First-principles data

The recoil ejection of Hf from the surface of m-HfO₂(1̄11) bearing 2.3 nm⁻² terminal and 2.3 nm⁻² bridging OH, then with Cl substituted for OH at 0.8 nm⁻² (kick along the outward normal to the Hf atom, which has 6 Hf-O and 1 Hf-Cl bonds to the surface and lies 1.91 Å below the highest atom, 1.31 nm² cell at 0 K, one trajectory after a recoil of 23.75 eV, the departing fragment being the kicked atoms with any ligands that hung on them, less any that have broken away) was studied in r2SCAN molecular dynamics, where its kinetic energy associated with the fragment's normal velocity at 126.85 fs equals 0.90 eV, its kinetic energy associated with the fragment's normal velocity at 176.4 fs equals 2.25 eV and its kinetic energy associated with the fragment's normal velocity at 207.65 fs equals 2.54 eV.